Relaxed structures from a DFT study of interstitial H near the interface of Al2O3 on In0.5Ga0.5As(110)

They can include metastable forms and reference structures, such as a clean host or a free molecule. Learned potentials proposed many of the starting structures, and made any amorphous part.

A periodic cell (Al60As54Ga30H5In24O90, charge -1), relaxed in HSE06:
263
Lattice="11.849 0 0 0 12.4576 0 0.4713 -0.3127 30.4117" pbc="T T T"
As 7.678 7.884 0.114
As 1.686 8.002 0.24
As 1.667 3.908 0.251
As 1.673 12.187 0.352
As 7.769 3.776 0.549
Ga 3.135 5.943 0.538
Ga 9.147 1.641 0.589
Ga 9.074 9.88 0.57
Ga 8.997 5.922 0.816
As 7.789 12.038 0.833
Ga 2.776 10.074 0.91
Ga 2.736 1.855 0.959
H 8.576 12.031 2.13
In 6.226 7.944 2.353
In 0.29 7.988 2.447
In 0.277 3.878 2.456
In 0.22 12.128 2.525
As 10.52 1.788 2.628
In 6.093 3.88 2.575
As 4.521 5.957 2.605
As 4.524 9.976 2.631
As 10.493 10.026 2.597
As 4.463 1.846 2.698
As 10.512 5.931 2.724
In 5.89 12.159 2.7
As 1.76 3.895 4.65
As 1.772 8.002 4.632
As 7.671 8.024 4.582
Ga 9.037 10.096 4.622
Ga 9.042 1.797 4.65
As 7.694 3.883 4.661
Ga 3.182 5.954 4.674
Ga 9.067 5.969 4.721
Ga 3.14 10.067 4.709
As 1.774 12.157 4.662
As 7.638 12.182 4.682
Ga 3.097 1.813 4.763
As 10.407 1.813 6.737
In 0.146 3.9 6.706
In 6.096 3.892 6.739
In 6.093 8.043 6.684
In 0.145 8.054 6.676
As 10.394 10.131 6.704
In 0.155 12.195 6.713
As 4.485 1.824 6.812
As 4.502 5.966 6.759
As 10.407 5.976 6.791
As 4.501 10.121 6.772
In 6.084 12.208 6.787
Ga 9.046 1.845 8.826
As 1.706 3.926 8.82
As 7.673 3.914 8.835
Ga 3.088 5.999 8.787
Ga 9.033 6 8.846
As 1.72 8.078 8.771
As 7.667 8.075 8.79
Ga 3.095 10.15 8.814
Ga 9.032 10.155 8.777
As 1.72 12.226 8.819
Ga 3.075 1.856 8.852
As 7.668 12.233 8.861
As 4.475 6.015 10.83
In 11.974 8.109 10.845
As 4.43 1.874 10.93
As 10.372 1.865 10.937
In 6.047 3.925 10.89
In 11.976 3.936 10.917
As 10.384 6.019 10.926
In 6.059 8.094 10.861
As 4.478 10.174 10.869
As 10.363 10.182 10.858
In 6.034 12.276 10.915
In 11.981 12.25 10.901
Ga 3.118 6.049 12.877
As 1.749 8.127 12.892
Ga 8.897 10.245 12.859
Ga 3.103 1.892 13.034
Ga 8.97 1.887 13.01
As 1.751 3.98 12.982
As 7.577 3.96 13.014
Ga 8.947 6.023 12.953
As 7.6 8.112 12.975
Ga 3.154 10.195 12.954
As 1.758 12.25 12.97
As 7.541 12.312 13.042
In 11.814 8.154 14.799
As 10.264 10.217 14.856
In 11.883 12.247 14.931
As 10.47 1.941 15.01
As 10.33 6.028 14.991
As 4.373 6.085 14.994
As 4.515 10.246 15.046
In 6.004 4.016 15.138
In 12.016 4.023 15.061
In 6.021 8.12 15.087
As 4.457 1.933 15.157
In 6.182 -0.101 15.343
Ga 2.562 6.379 16.667
Ga 2.761 9.978 16.753
Ga 8.936 10.271 16.933
Ga 2.83 2.018 17.024
As 7.898 3.826 17
As 1.712 12.272 16.951
Ga 8.963 6.041 17.061
As 1.074 8.24 17.067
As 7.569 8.098 17.228
Ga 9.575 1.757 17.322
As 1.468 4.209 17.335
As 7.793 -0.038 17.426
H 3.447 9.566 18.234
H 7.108 3.89 18.291
O 3.546 6.757 18.262
O 10.329 10.069 18.325
O 10.732 2.915 18.455
O 3.405 1.565 18.915
O 9.913 5.637 18.87
O 10.491 0.576 18.962
O 4.965 4.234 19.123
Al 11.267 4.519 19.091
Al 10.979 11.434 19.225
Al 2.105 0.228 19.295
Al 3.81 5.491 19.422
Al 3.818 8.11 19.382
O 5.245 9.187 19.567
Al 7.035 8.577 19.686
Al 9.721 9.228 19.779
O 8.047 10.002 19.768
O 0.787 11.3 19.76
Al 11.144 1.923 19.931
O 8.748 7.787 19.898
Al 4.009 2.859 19.966
O 6.279 11.719 20.081
O 1.095 1.484 20.221
O 2.769 4.277 20.207
O 3.22 11.36 20.199
Al 8.97 6.158 20.283
O 2.239 8.477 20.32
O 5.937 2.469 20.422
Al 6.209 4.192 20.395
O 0.651 5.851 20.422
O 4.511 6.772 20.445
Al 4.896 10.733 20.35
O 7.318 5.538 20.545
Al 1.883 10.21 20.537
O 10.893 3.723 20.731
O 11.237 8.663 20.729
Al 6.313 0.835 20.753
O 10.075 10.88 20.79
Al 0.751 7.528 20.945
Al 8.092 11.331 20.855
O 8.036 0.676 21.132
Al 1.627 4.779 21.459
O 6.7 8.107 21.469
O 10.652 1.29 21.625
Al 5.85 6.523 21.604
Al 1.867 1.94 21.727
O 3.545 2.334 21.651
O 5.337 4.712 21.853
O 9.79 6.069 21.899
O 5.174 0.563 22.015
Al 11.148 10.06 22.026
O 1.165 10.087 22.15
O 4.973 10.301 22.091
Al 9.021 1.543 22.247
Al 10.197 4.343 22.241
O 1.124 3.338 22.435
O 7.762 10.684 22.495
Al 6.475 9.44 22.625
O 8.765 3.266 22.653
O 2.522 5.593 22.731
O 0.509 7.216 22.761
O 1.452 0.627 22.868
Al 11.508 0.535 22.962
Al 4.833 2.125 22.968
Al 10.584 7.272 23.083
Al 4.706 11.743 23.148
O 5.113 6.718 23.193
Al 4.21 5.181 23.299
O 10.412 9.012 23.276
O 11.01 11.396 23.291
O 11.162 4.54 23.681
Al 1.923 9.824 23.719
O 8.988 0.638 23.758
O 6.444 2.069 23.853
O 2.787 8.32 23.876
O 4.302 3.577 24.01
Al 1.847 6.744 24.018
O 4.09 0.885 24.132
O 3.191 11.056 24.054
Al 7.889 11.681 24.14
O 6.147 11.779 24.116
O 11.291 1.718 24.241
Al 0.514 3.174 24.198
Al 7.634 3.333 24.181
O 6.07 8.837 24.209
Al 2.341 0.75 24.412
Al 4.426 7.773 24.41
O 10.054 6.755 24.677
Al 10.67 10.248 24.656
O 7.011 4.774 24.794
O 2.087 2.421 24.857
O 3.457 6.157 24.905
O 0.65 10 24.892
O 8.864 10.477 24.977
Al 9.77 1.443 25.189
Al 5.83 0.695 25.272
Al 11.176 5.389 25.3
O 8.923 2.975 25.406
Al 3.712 2.96 25.541
O 0.774 6.496 25.512
O 7.549 0.387 25.835
O 12.043 3.88 25.794
Al 6.458 8.563 25.921
Al 3.361 11.226 25.87
O 2.096 -0.001 25.968
O 7.426 7.084 26.125
O 4.73 8.247 26.122
Al 9.176 6.997 26.196
O 4.958 1.931 26.327
O 4.939 11.674 26.28
Al 6.707 5.425 26.357
O 10.743 10.535 26.504
O 2.953 4.077 26.695
O 9.937 5.429 26.736
Al 3.587 5.769 26.651
O 2.592 9.935 26.697
Al 0.755 10.243 26.697
O 10.284 1.012 26.762
Al 8.857 10.205 26.752
O 7.043 9.893 26.893
O 5.192 5.577 27.019
Al 8.945 3.547 27.104
O 9.425 8.487 27.09
Al 1.294 3.689 27.155
Al 0.948 6.939 27.442
O 0.51 8.683 27.438
O 2.748 7.115 27.477
Al 3.635 8.701 27.474
Al 7.874 0.467 27.57
O 7.573 4.528 27.638
Al 1.787 0.478 27.74
Al 5.717 10.869 27.679
O 0.915 2.049 27.766
O 0.581 11.645 27.9
O 8.085 2.15 27.986
O 0.799 5.153 27.968
O 8.886 11.53 27.956
Al 4.932 1.322 28.074
Al 11.023 1.847 28.1
O 10.393 3.478 28.171
Al 10.795 8.598 28.243
O 6.261 0.017 28.269
O 3.376 0.657 28.292
Al 10.917 5.203 28.435
O 4.681 9.703 28.424
Al 10.661 11.587 28.413
O 11.151 6.937 28.486
Al 6.986 3.307 28.876
O 5.447 2.634 29.03
O 10.562 9.973 29.309
O 10.638 0.721 29.391
H 4.667 5.644 29.79
H 10.636 5.129 30.082

A periodic cell (Al120As108Ga60H9In48O180, charge +1), relaxed in HSE06:
525
Lattice="11.849 12.4576 0 -11.849 12.4576 0 0.4713 -0.3127 30.4117" pbc="T T T"
As 1.662 16.588 0.148
As -4.473 8.25 0.182
As 1.65 8.278 0.203
As 7.375 8.263 0.192
As 1.642 20.669 0.192
As -10.206 12.388 0.314
As 1.642 12.454 0.314
As -4.016 16.591 0.424
As 7.817 16.586 0.426
Ga 3.258 6.424 0.537
Ga 3.118 18.634 0.489
As 1.953 4.155 0.627
Ga -2.944 6.431 0.646
Ga -2.754 14.352 0.643
Ga 9.073 14.359 0.627
Ga -2.884 10.011 0.723
Ga 8.969 10.026 0.719
Ga -2.931 18.912 0.661
Ga -9.077 10.251 0.833
Ga 2.765 10.345 0.843
As -4.076 12.266 0.837
As 7.767 12.274 0.835
Ga 2.781 14.565 0.874
Ga -8.966 14.358 0.975
H -3.236 12.285 2.102
H 8.589 12.289 2.11
In 0.25 16.588 2.363
In 0.299 20.666 2.447
In -5.759 8.197 2.477
In 0.302 8.229 2.466
In 6.127 8.245 2.502
In -11.65 12.341 2.523
In 0.192 12.364 2.505
In -5.677 16.625 2.501
In 6.133 16.62 2.508
As -1.358 1.997 2.621
In 0.153 4.124 2.575
As -1.406 6.226 2.564
As 4.512 6.187 2.635
As -7.408 10.246 2.621
As -1.373 10.243 2.638
As 4.44 10.264 2.623
As -1.337 14.491 2.626
As 4.482 14.574 2.629
As 4.46 18.62 2.584
As -1.389 18.652 2.559
As -1.373 22.692 2.64
In -5.939 12.357 2.736
In 5.87 12.405 2.708
As -7.305 14.548 2.71
As -4.2 8.242 4.598
As 1.76 8.224 4.637
As 7.673 8.246 4.617
As -10.099 12.386 4.644
As 1.745 12.398 4.63
As -4.16 16.561 4.631
As 1.711 16.573 4.582
As 7.682 16.561 4.619
Ga -2.78 18.639 4.643
As 1.756 20.668 4.627
As 1.739 4.114 4.665
Ga -2.804 6.188 4.652
Ga 3.15 6.17 4.696
Ga -8.754 10.289 4.705
Ga -2.815 10.298 4.67
Ga 3.095 10.313 4.707
Ga 9.03 10.319 4.669
As -4.2 12.387 4.697
As 7.622 12.397 4.678
Ga -2.813 14.471 4.653
Ga 3.086 14.51 4.701
Ga 9.014 14.47 4.66
Ga 3.148 18.603 4.665
Ga -8.758 14.485 4.752
As -1.459 2.013 6.72
In 0.128 4.094 6.737
As -1.458 6.171 6.726
As 4.493 6.163 6.75
In -5.775 8.232 6.703
In 0.134 8.242 6.695
In 6.083 8.241 6.711
As -7.359 10.318 6.732
As -1.447 10.328 6.719
As 4.49 10.32 6.733
In -11.705 12.405 6.718
In 0.146 12.406 6.705
As -1.456 14.473 6.723
In -5.758 16.551 6.724
In 0.138 16.551 6.68
In 6.082 16.551 6.715
As -1.453 18.626 6.727
As 4.482 18.617 6.732
In 0.134 20.7 6.683
As -1.45 22.788 6.718
In -5.774 12.401 6.794
In 6.063 12.412 6.786
As -7.368 14.482 6.789
As 4.466 14.487 6.758
As 1.714 4.096 8.815
Ga -2.822 6.168 8.81
Ga 3.085 6.17 8.79
As -4.181 8.246 8.781
As 1.72 8.248 8.771
As 7.673 8.246 8.788
Ga -8.757 10.318 8.775
Ga -2.82 10.326 8.785
Ga 3.093 10.321 8.776
Ga 9.027 10.331 8.786
As -10.121 12.401 8.796
As 1.726 12.401 8.789
As 7.66 12.407 8.845
Ga -2.812 14.476 8.812
Ga 3.082 14.487 8.828
Ga 9.029 14.476 8.807
As -4.182 16.547 8.812
As 7.662 16.547 8.801
As 1.706 16.554 8.782
Ga -2.816 18.625 8.813
Ga 3.081 18.626 8.774
As 1.716 20.706 8.766
As -4.182 12.406 8.853
Ga -8.764 14.483 8.851
As 4.475 6.166 10.824
As -7.358 10.325 10.8
As -1.472 10.331 10.846
As 4.491 10.323 10.801
As 4.468 18.625 10.811
As -1.475 22.789 10.847
In 0.135 -0.053 10.88
As -1.467 2.023 10.883
In 0.135 4.088 10.912
As -1.456 6.17 10.887
In -5.789 8.235 10.852
In 6.064 8.236 10.859
In 0.134 8.257 10.863
In -5.801 12.422 10.922
In 0.137 12.406 10.876
In 6.042 12.424 10.916
As -7.398 14.483 10.922
As -1.464 14.483 10.891
As 4.444 14.484 10.905
In -5.788 16.546 10.89
In 0.14 16.546 10.892
In 6.053 16.547 10.876
As -1.454 18.627 10.891
In 0.133 20.716 10.86
Ga -2.852 6.17 12.947
Ga 3.116 6.174 12.876
As 1.761 8.259 12.906
Ga -8.685 10.325 12.868
Ga 3.164 10.323 12.87
Ga -2.93 10.352 12.852
Ga 8.916 10.35 12.854
As -10.095 12.372 12.942
As 1.755 12.37 12.937
Ga 8.979 14.484 12.943
Ga 3.113 18.634 12.866
As 1.76 20.72 12.904
As 1.77 4.093 12.962
As -4.235 8.23 12.953
As 7.614 8.227 12.961
As -4.257 12.445 13.022
As 7.586 12.442 13.016
Ga -8.734 14.457 13.028
Ga -2.861 14.487 12.959
Ga 3.112 14.458 13.015
As -4.237 16.567 13.001
As 1.767 16.552 12.951
As 7.607 16.566 12.983
Ga -2.847 18.627 12.958
As -1.392 2.054 14.932
In 0.096 8.326 14.931
As -1.577 10.295 14.86
As -7.262 10.399 14.877
As 4.582 10.392 14.883
In 0.003 12.348 14.881
In 11.846 12.344 14.882
In 0.1 20.784 14.934
As -1.58 22.748 14.863
In 0.187 4.107 15.034
As -1.417 6.178 14.983
As 4.376 6.166 14.989
In -5.846 8.221 15.037
In 6.001 8.215 15.047
As -1.385 14.514 14.956
In 0.196 16.566 15.036
As -1.412 18.635 14.995
As 4.379 18.63 14.974
As 4.454 14.457 15.148
In -5.852 16.549 15.099
In 5.984 16.548 15.073
As -7.391 14.461 15.159
In -5.611 12.458 15.317
In 6.231 12.453 15.311
Ga 2.598 6.455 16.699
Ga -8.824 10.301 16.736
Ga 3.015 10.299 16.739
Ga 2.61 18.911 16.692
Ga -2.918 10.284 16.931
Ga 8.928 10.273 16.934
As -10.226 12.364 16.913
As 1.623 12.369 16.918
As 7.878 16.341 16.932
Ga -2.85 6.06 16.984
Ga -9.049 14.487 17.021
Ga 2.803 14.493 17.019
As -3.952 16.33 16.957
Ga -2.836 18.509 17.005
As 1.363 8.485 17.142
As 1.377 20.942 17.14
As -4.284 8.098 17.166
As 7.568 8.086 17.173
Ga -2.307 14.288 17.248
Ga 9.498 14.297 17.201
As 1.471 4.249 17.326
As 1.486 16.714 17.325
As -4.03 12.463 17.444
As 7.812 12.457 17.437
H -7.876 10.413 18.005
H 3.962 10.399 18.01
H 7.105 16.445 18.227
O 3.572 6.636 18.334
O -1.524 9.981 18.298
H -4.725 16.446 18.253
O 3.582 19.092 18.33
O -1.524 22.419 18.297
O -1.119 2.765 18.41
O -1.081 15.256 18.44
O -1.909 5.526 18.822
O -1.894 17.994 18.85
O -8.461 13.905 18.896
O 3.39 13.91 18.897
Al -0.583 4.371 19.011
O -1.393 12.919 19.063
O 10.449 12.888 19.07
O -6.876 16.518 19.139
O 4.974 16.516 19.142
Al -0.546 16.865 19.066
Al -0.871 11.332 19.218
Al 10.981 11.31 19.217
Al -9.758 12.585 19.279
Al 2.092 12.598 19.285
Al 3.784 5.282 19.407
Al 3.787 17.738 19.404
Al 3.852 7.847 19.576
Al -4.818 8.442 19.616
Al 7.029 8.439 19.62
O -6.692 9.022 19.585
O 5.156 9.022 19.586
Al 3.855 20.302 19.575
Al -2.12 9.1 19.732
O -3.809 9.868 19.699
O 8.038 9.865 19.69
O 0.789 11.174 19.731
Al -2.123 21.546 19.736
O 0.793 23.615 19.725
Al -0.712 1.784 19.93
O -3.096 7.655 19.856
O -3.102 20.108 19.878
Al -0.7 14.263 19.951
Al -7.837 15.135 19.988
Al 4.012 15.137 19.992
O -5.591 11.563 20.074
O 6.257 11.559 20.071
O 2.773 4.077 20.232
Al -2.863 6.022 20.228
O 2.774 16.539 20.236
O 1.086 1.347 20.254
Al -7.001 10.609 20.333
Al 4.846 10.609 20.335
O -8.656 11.274 20.255
O 3.194 11.283 20.256
O 1.094 13.816 20.267
Al -2.859 18.475 20.253
O 0.738 5.733 20.44
O 2.295 8.377 20.351
O -5.926 14.752 20.42
O 5.926 14.753 20.422
Al -5.622 16.469 20.399
Al 6.228 16.47 20.402
O 0.716 18.163 20.427
O 2.292 20.818 20.351
O -4.512 5.378 20.527
O 4.513 6.499 20.522
Al 1.883 10.113 20.54
O -4.512 17.834 20.539
O 4.517 18.955 20.52
Al 1.884 22.556 20.539
O -0.926 3.595 20.682
O -0.581 8.53 20.686
O -0.922 16.054 20.721
O -0.578 20.976 20.684
O -1.789 10.73 20.774
O 10.061 10.71 20.776
Al -3.76 11.195 20.774
Al 8.088 11.189 20.768
Al -5.542 13.129 20.764
Al 6.306 13.126 20.759
Al 0.792 7.408 20.914
Al 0.785 19.847 20.907
O -3.815 12.976 21.12
O 8.034 12.971 21.111
O -5.156 7.942 21.392
O 6.685 7.942 21.394
Al 1.655 4.624 21.482
Al 1.656 17.072 21.493
Al 5.926 6.317 21.603
Al 5.928 18.777 21.604
O -1.189 13.655 21.697
O 10.657 13.659 21.685
O -8.315 14.589 21.668
O 3.536 14.595 21.673
Al 1.84 1.782 21.771
O -2.029 5.93 21.842
Al 1.843 14.242 21.791
O -6.418 16.957 21.916
O 5.44 16.959 21.921
O -2.027 18.379 21.87
Al -0.68 9.945 21.981
Al -0.677 22.387 21.982
O -6.881 10.184 22.109
O 4.966 10.184 22.111
O -6.613 12.868 22.086
O 5.235 12.867 22.081
Al -1.644 4.196 22.192
O 1.177 9.959 22.154
Al -2.844 13.861 22.236
Al 9.001 13.862 22.223
Al -1.637 16.646 22.235
O 1.18 22.411 22.154
O -4.107 10.483 22.405
O 7.742 10.476 22.4
O 1.125 3.198 22.498
Al -5.406 9.25 22.547
Al 6.44 9.248 22.549
O 1.13 15.657 22.52
O -3.11 15.594 22.612
O 8.736 15.598 22.588
O 2.607 5.431 22.727
O 0.562 7.098 22.728
O 2.614 17.892 22.724
O 0.564 19.535 22.72
Al -1.232 7.156 22.975
Al 11.454 12.872 23.042
O -10.448 12.969 22.957
O 1.405 12.96 22.96
Al -7.041 14.427 22.987
Al 4.809 14.428 22.988
Al -1.225 19.601 23
Al -0.389 12.877 23.059
O 5.183 6.587 23.171
O -1.442 8.881 23.189
Al -7.101 11.604 23.241
Al 4.75 11.605 23.241
O 5.183 19.049 23.171
O -1.429 21.329 23.2
Al 4.306 5.026 23.329
O -0.817 11.24 23.303
O 11.032 11.236 23.295
Al 4.311 17.484 23.335
O -0.73 4.39 23.673
Al 1.948 9.661 23.716
O -2.921 12.891 23.717
O 8.926 12.89 23.703
O -0.722 16.834 23.718
Al 1.953 22.119 23.717
O 2.879 8.181 23.835
O 2.878 20.638 23.835
Al 1.951 6.619 23.914
Al 7.944 11.381 23.947
O -5.412 14.424 23.891
O 6.442 14.429 23.88
Al 1.954 19.074 23.916
Al -3.908 11.385 23.956
O -7.588 15.87 24.034
O 4.267 15.871 24.042
O -8.656 10.898 24.13
O 3.184 10.902 24.129
Al -4.258 15.753 24.111
Al 7.593 15.761 24.093
Al 0.438 2.992 24.245
O -5.725 8.729 24.179
O 6.122 8.726 24.182
O -5.609 11.688 24.202
O 6.247 11.69 24.197
O -7.78 13.202 24.16
O 4.084 13.191 24.158
O -0.683 1.555 24.348
Al 0.462 15.445 24.295
Al 4.515 7.644 24.398
O -0.675 14.011 24.37
Al 4.514 20.103 24.4
Al -9.521 13.035 24.48
Al 2.341 13.013 24.482
O -1.746 6.704 24.595
Al -1.142 10.039 24.601
O -1.735 19.153 24.618
Al -1.137 22.5 24.603
O -4.932 17.198 24.665
O 6.929 17.208 24.65
O 3.587 6.025 24.907
O 0.684 9.679 24.915
O 3.588 18.483 24.909
O 0.69 22.153 24.918
O 2.035 2.249 24.973
O -2.99 10.282 24.962
O 8.864 10.286 24.959
O 2.054 14.687 24.96
Al -0.642 5.34 25.215
Al 6.007 13.147 25.25
Al -2.345 13.737 25.224
Al 9.495 13.735 25.209
Al -5.844 13.138 25.265
O 8.814 15.372 25.334
Al -0.622 17.786 25.257
O 0.894 6.373 25.389
O -3.036 15.369 25.352
O 0.897 18.849 25.39
Al -8.155 15.235 25.562
Al 3.685 15.24 25.571
O 0.185 3.831 25.802
Al -5.309 8.5 25.895
Al 6.541 8.492 25.898
O 7.711 12.935 25.95
O 0.236 16.293 25.853
Al -8.539 11.028 25.962
Al 3.304 11.017 25.968
O -9.797 12.272 26.038
O 2.042 12.253 26.037
O -4.141 12.925 25.96
O -4.336 7.004 26.064
Al -2.588 7.027 26.131
O -7.04 8.172 26.12
O 4.81 8.152 26.123
O -4.335 19.455 26.074
Al -2.585 19.475 26.147
O 4.908 11.431 26.309
O -6.941 11.464 26.32
O -6.84 14.258 26.337
O 5.007 14.251 26.331
Al -5.01 17.755 26.293
Al 6.84 17.76 26.28
O -1.084 10.3 26.382
O -1.081 22.772 26.384
Al 3.778 5.61 26.629
Al 3.773 18.066 26.637
O 2.986 3.983 26.717
O -1.651 5.649 26.732
O 2.987 16.44 26.732
O 2.508 9.696 26.82
Al 0.646 9.929 26.768
Al -2.878 10.09 26.782
Al 8.972 10.09 26.779
O -1.658 18.096 26.755
O 2.513 22.174 26.824
Al 0.651 22.401 26.769
O -4.724 9.81 26.918
O 7.128 9.802 26.917
O -1.77 13.863 26.875
O 10.087 13.867 26.854
Al 1.3 3.645 27.125
O 5.361 5.423 27.085
Al 1.171 6.784 27.136
Al 8.967 15.491 27.136
O 5.364 17.888 27.069
Al 1.176 19.268 27.134
Al -2.874 15.495 27.153
Al 1.317 16.12 27.244
O -2.412 8.356 27.269
O -2.405 20.817 27.27
O 2.886 6.946 27.436
O 2.892 19.419 27.429
Al 3.726 8.555 27.505
O -4.13 16.748 27.487
O 7.719 16.748 27.473
Al 3.729 21.023 27.509
O 0.296 8.246 27.58
O 0.3 20.729 27.579
Al -6.104 10.724 27.686
Al 5.741 10.712 27.682
Al -3.938 12.787 27.72
Al 7.9 12.785 27.711
O 0.941 2.008 27.831
Al -10.093 12.792 27.801
Al 1.752 12.773 27.807
O 0.938 14.428 27.814
O 0.749 5.207 27.939
O 0.739 17.72 27.943
O 0.498 11.447 27.956
O -2.784 11.456 27.974
O 9.061 11.464 27.967
O 0.501 23.933 27.954
Al -6.893 13.662 28.078
Al 4.951 13.651 28.072
Al -0.779 1.85 28.215
O 3.382 13.003 28.244
Al -0.769 14.305 28.233
O -1.463 3.496 28.297
Al -1.003 5.192 28.308
O -5.576 12.325 28.296
O 6.27 12.316 28.285
O -8.476 13.047 28.264
O -3.81 14.432 28.276
O 8.042 14.43 28.264
O -1.452 15.954 28.308
Al -0.996 17.656 28.337
O -7.117 9.571 28.481
O 4.734 9.553 28.478
Al -1.199 8.235 28.599
Al -1.19 20.703 28.603
Al -1.131 11.467 28.766
Al 10.713 11.477 28.754
Al 6.948 15.758 28.844
Al -4.897 15.758 28.857
O -6.419 15.014 29.031
O 5.433 15.004 29.019
O -1.328 6.579 29.326
O -1.34 19.055 29.337
O -1.267 9.794 29.47
O -1.152 13.153 29.49
O 10.7 13.164 29.481
O -1.266 22.268 29.466
H 4.705 5.92 29.741
H 1.543 3.64 29.828
H 4.665 18.337 29.752
